Computed values

r2SCAN-D4//ωB97X-D3(BJ) predicts that gaseous NbCl4 (name: niobium tetrachloride) (remark: not checked against measurements) has a vertical ionization energy of 7.75 eV, an adiabatic ionization energy of 7.59 eV, a vertical electron affinity of 2.00 eV, an adiabatic electron affinity of 2.42 eV and an anion vertical detachment energy of 2.74 eV.
PBE0-D3(BJ)//ωB97X-D3(BJ) gives gaseous ZnH(CF3) (name: hydrido(trifluoromethyl)zinc) (remark: not checked against measurements) a vertical ionization energy of 10.83 eV, an adiabatic ionization energy of 9.96 eV, an adiabatic electron affinity of 0.32 eV and an anion vertical detachment energy of 1.30 eV.